GGA-PBEsol gives the (101̄0) In3 Rh1 Sn2 Sr3 surface (P6̄2m) (film thickness 6.7 Å) a computed E_g of 0.00 eV.

HSE predicts that the (010) surface of SrLaCuTe3 (P21/m) (4.4 Å film) has a computed direct gap E_g,dir of 2.853 eV.

r²SCAN predicts that a Si_As center (site 2 of 5) in Al5 As5 In1 Sb1 (Pm) (1/20 substitution) has a computed widest gap in the density of states around E_F of 0.938 eV and a computed energy of the lowest unoccupied state relative to the highest occupied state of 0.000 eV.

GGA-PBEsol predicts that the (112̄0) Co3 Cu3 Ni1 surface (R3m) (film thickness 6.2 Å) has a N(E) within ~0.2 eV of E_F of 1.057 states/eV per atom, a spin polarization ratio near the Fermi energy of -64.33 % and a largest atomic spin magnetic moment of 1.869 μ_B.

vdW-DF-cx gives C1 Sn1 Ti3 (Pm3̄m) a mean atomic volume of 15.0 Å^3/atom.

HSE predicts that the (0 1 0) Nb1 O5 V1 surface (P2₁/m) (film thickness 5.5 Å) has a computed direct gap E_g,dir of 3.966 eV.

MACE-MPA-0+D3(BJ) (machine-learned potential) predicts that Sc8Se6Te3S3 (P2/m) has a bulk modulus B of 32 GPa.

r²SCAN predicts that Ir substituting for Co (site 2 of 4) in Co3Pd2 (P-6m2) (5.56% Ir) has a unit-cell edge length a of 2.647 angstrom, a cell parameter along the c axis of 21.09 angstrom, an avg. dopant–NN distance (12 neighbors) of 2.667 angstrom and a per-atom volume change ΔV/V_0 of 0.815 %.

GGA-PBEsol gives ScNbGe (P4/nmm) a lowest optical-branch frequency at the BZ center (negative for an imaginary mode) of 123.3 cm-1.

rev-vdW-DF2 predicts that a neutral Vac_La center (10-fold site) in Bi1 Ge5 La8 (I4̄) (28 atoms/cell) (remark: doubtful: the average over energy may be far from the value at the Fermi level itself, and can even change the other way) has a N(E) within ~0.4 eV of E_F of 0.653 states/eV per atom.

r²SCAN predicts that a Se_P center in Ca2 Cu4 P1 Si3 (P4mm) (1/4 substitution) has a ΔE_sub of 0.12 eV.

GGA-PBEsol predicts that the (1 0 0) As1 Bi1 Ca2 Cd1 surface (Cmc2₁) (film thickness 4.5 Å) has a surface formation energy of 0.68 J m⁻².

GGA-PBEsol predicts that a Rh_Cu center in stannite Cu₂ZnGeS₄ (I4̄2m) (1/8 substitution) (remark: doubtful) has a ΔE_sub of 1.61 eV.

TM gives the (1 0 0) Hg1 Mg1 Se2 surface (Pna2₁) (film thickness 3.7 Å) a computed direct gap E_g,dir of 1.999 eV.

HSE gives the (112̄0) Hg1 S1 Te3 Zn3 surface (P3m1) (film thickness 10.6 Å) an EA of 3.62 eV.

r²SCAN predicts that the (1 1 0) Ag2 Hf1 Zr1 surface (P4mm) (film thickness 4.8 Å) has a N(E) within ~0.2 eV of E_F of 1.098 states/eV per atom.

MS-B86bl gives CaLa2SbN (P4/mmm) a N(E) within ~0.4 eV of E_F of 0.650 states/eV per atom.

r²SCAN gives the (1 1 0) Au2 Ga1 Mn1 surface (Fm3̄m) (film thickness 4.5 Å) (remark: doubtful) a spin polarization ratio near the Fermi energy of -4.16 %.

TASK predicts that Co6 Fe1 Ge1 (P6̄m2) has a N(E) within ~0.4 eV of E_F of 0.913 states/eV per atom, a spin polarization ratio near the Fermi energy of -73.72 % and a largest atomic spin magnetic moment of 2.969 μ_B.

optB86b-vdW predicts that a Ge_O center (site 7 of 9) in Ba2 O9 V3 (P2₁) (1/18 substitution) has a total spin magnetic moment of the cell of 2 μ_B and a largest atomic spin magnetic moment of 1.504 μ_B.

LDA predicts that a neutral Vac_Sb center in C1 Nb2 Sb1 (R3̄m) (pure-element reservoirs, 28-atom supercell) (remark: doubtful: it includes the strain energy of another functional's geometry) has a formation energy E_f of 2.51 eV.

PET-OMAD-S (machine-learned potential) predicts that a neutral Vac_Sc center (site 2 of 2) in Pd12 Sc3 Zr1 (P4/mmm) (pure-element reservoirs, 32-atom supercell) has a formation energy E_f of 4.91 eV.

r²SCAN gives Gd1 Pt2 Si2 (P4/nmm) a magnetic moment of 1.43 μB/atom.

PET-OMat-S (machine-learned potential) gives a neutral Al_Sb center (site 2 of 2) in Al5 As3 Sb2 (R3m) (pure-element reservoirs, 40-atom supercell) a formation energy E_f of 2.02 eV.

vdW-DF3-opt1 gives Y5Ru2Au (Fmmm) a N(E) within ~0.4 eV of E_F of 0.802 states/eV per atom.

GGA-PBEsol predicts that a thin film exposing the (101̄1) face of Mo1 Ta6 (around 8 Å thick, {653} surface in the parent cubic setting, substitutional V on the outermost Ta sites) has a WF of 4.13 eV.

PBEsol+DMFT predicts that Ti4V2C3N3 (P3m1) has a largest screened d-shell local moment in the paramagnetic phase of 0.283 μ_B and a maximum short-time (τ = 0) d-shell moment of 1.776 μ_B.

BEEF-vdW predicts that Ge3 Mo1 Ni2 (Pmc2₁) has a N(E) within ~0.4 eV of E_F of 0.332 states/eV per atom.

LDA predicts that Pt2 Se8 Sn1 Ti1 (P1̄) has a N(E) within ~0.4 eV of E_F of 0.296 states/eV per atom.

HSE predicts that an Al_Ge center in double perovskite MgLa₂GeO₆ (1/4 substitution) has a computed widest gap in the density of states around E_F of 5.778 eV, a computed energy of the lowest unoccupied state relative to the highest occupied state of 0.000 eV, a total spin magnetic moment of the cell of 1 μ_B and a largest atomic spin magnetic moment of 0.074 μ_B.

TASK gives Rb3BiS4 (I-43m) an electron effective mass of 1.50 m₀.

r²SCAN predicts that Ca1 Ge1 N4 Si1 Zn1 (I4̄) (remark: doubtful) has an orientationally averaged effective hole mass (harmonic average) of 1.662 m₀.